Compound, Case, Functional, Total spin population on the C atoms [electrons], Total spin population on the O atoms [electrons], Total spin population on the Si atoms [electrons]
4H-carborundum, "substitutional O on the C site paired with the Si vacancy, 4H polytype, charge 0, spin 1, on the hexagonal site of C and the quasi-cubic site of Si, about Cs symmetry", DD-PBE0 on HSE06 geometries, 1.86, 0.00, 0.14